Simulation summary

N3≡Ga• + SH near the polar-face SiO2/GaN interface, 0.7 Å into the GaN from its (0001) gallium-face interface with SiO2 (interface 1)
functional: r²SCAN
remark: one site in one model; the site was built around H, so may be tight; a lower structure may be missing; the passivant also bonds to other atoms; a nearby site is lower; a lower state of another sort isn't counted; its depth differs with its charge; not checked against measurements
binding energy (positive if bound) relative to a free SH radical (Fermi level at the VBM of GaN): 1.75 eV